DFT results

Compound & System & Theory & Remark & Result \\
\hline
adsorbed AlCl3 on bare Ir(111) & molecular adsorbate, areal density 0.98 nm⁻² & rev-vdW-DF2 & - & shortest interfacial Al-Ir bond, adsorbate Al to substrate Ir 2.45 angstrom \\
AlCpI2 adsorbed on Al/Ir-terminated IrAl(110) & - & rev-vdW-DF2 & some starts fell apart, so it may be short-lived & nearest-neighbour Al_ads–Ir_surf distance 2.44 angstrom; nearest-neighbour distance from adsorbate Al to surface Al 2.71 angstrom; nearest-neighbour C_ads–Ir_surf distance 2.21 angstrom; nearest-neighbour C_ads–Al_surf distance 2.43 angstrom; nearest-neighbour I_ads–Ir_surf distance 2.79 angstrom; longest carbon-carbon bond length in the adsorbate 1.53 angstrom \\